Calculated properties

[GGA-PBEsol] Cu2InAlSe3S (P1): bulk modulus = 71 GPa
[r2SCAN meta-GGA] YAsS2 (Cm): formation energy = -1.5 eV/atom
[r2SCAN+D3(BJ)] 1T-PtS2 (P-3m1), +3% biaxial strain in the (10-10) plane: energy relative to the unstrained cell = 11.71 meV/atom, mean in-plane stress, positive in tension = 3.264 GPa
[r2SCAN meta-GGA] Zr2Ti2AsSb (I4mm): density of states within about 0.2 eV of the Fermi level = 0.559 states/eV per atom